- Hf3ZrCN2 (R3m), Cl substituting for N (next to 6 Hf), 1 in 8: r2SCAN+rVV10 substitution energy 3.60 eV
- Al4P3As (P3m1), Si substituting for As, 1 in 4: HSE06 (remark: doubtful: it includes the strain energy of another functional's geometry) substitution energy 2.54 eV
- stannite Cu2ZnSiTe4 (I-42m), V substituting for Si, 1 in 4: r2SCAN substitution energy -0.36 eV
- HfZrS3Te (P-3m1), Cl_S center (site 3 of 3), 1 of 18 replaced: HSE06+D3(BJ) (remark: doubtful: it includes the strain energy of another functional's geometry) substitution energy 0.15 eV
- HfTiN (P3m1), O_N center, 1 of 9 replaced: HSE06 substitution energy -1.51 eV
- Sc3In3Ga2N8 (C2/m), C_N center (site 5 of 5), 1 of 24 replaced: PET-OMat-S (machine-learned potential) substitution energy 2.82 eV
- chalcopyrite CdSiP2, vanadium dopant on a cadmium site, 1 of 10 replaced: PBEsol substitution energy 0.98 eV
- Ta5Nb3C2N2 (P3m1), Sb_Nb center (site 1 of 3), 1 of 12 replaced: HSE06 (remark: doubtful: it includes the strain energy of another functional's geometry) substitution energy 4.69 eV
- Ti2AlC MAX phase, Ag_Al center, 1 of 8 replaced: PET-MAD-S 1.6 (machine-learned potential) substitution energy 1.10 eV
- Ag6GaAl (P4/mmm), Cd_Ag center (next to 8 Ag and 4 Ga), 1 of 24 replaced: vdW-DF-cx (remark: doubtful: it includes the strain energy of another functional's geometry) substitution energy 0.03 eV
- CaZrV2O8 (I-4m2), W substituting for V (site 1 of 2), 1 in 6: PBEsol substitution energy 2.20 eV
- In2GaAs2Sb (P-3m1), Si_Ga center, 1 of 4 replaced: r2SCAN substitution energy 0.64 eV
- Co2In3 (P-3m1), Ni substituting for Co, 1 in 12: MACE-MPA-0 (machine-learned potential) substitution energy -0.57 eV
- AgBC4N4 (P-43m), Pt substituting for Ag, 1 in 4: r2SCAN substitution energy 1.55 eV
- eta2-AlCu, In_Cu center (site 3 of 3), 1 of 15 replaced: r2SCAN substitution energy 2.21 eV
- pyrochlore Lu2Ir2O7, S_O center (next to 4 Lu), 1 of 28 replaced: PBEsol substitution energy 5.42 eV